Simulation summary

Compound	System	Functional	Remark	Result
free-standing (111) slab of nonpolar orthorhombic (Pbcn) HfO2 with 5 cation layers	hkl in the 4.9 × 5.7 × 5.2 Å cell setting, 2 H2O/48 Å² adsorbed on each face	r2SCAN+rVV10	not checked against measurements; it may have no barrier to the lower form; sensitive to the arrangement of H; only metastable	magnitude of the difference between its faces' vacuum levels 0.00 eV
Al(N(CH3)2)2(MeCp) adsorbed on Al-terminated D023-ZrAl3(110)	-	rev-vdW-DF2	this method missed its lab check on binding energies	harmonic free energy of adsorption at 10 Pa (200 °C) -1.36 eV; harmonic free energy of adsorption at 10 Pa (300 °C) -1.01 eV; harmonic free energy of adsorption at 10 Pa (400 °C) -0.67 eV